crystal	case	functional	remark	net Mo GPC at 100 °C [atoms/nm²]
thermal ALD of Mo on Mo(111) from MoO2(acac)2, then N2H4	doses: 10 Pa for 2 s then 100 Pa for 10 s, with 5 s purges, acac: acetylacetonate	a mean-field microkinetic model on RPBE//rev-vdW-DF2 (worse than guessing on published processes)	this model missed its lab check; the precursor already loosens a ligand as it lands; the model has no sink for the precursor's carbon, so any that stays limits growth; saturation is unsure, as dense layers rebuild the surface; no growth of Mo, with solid C favoured; that may be false, as this functional puts deposition too far uphill	0.00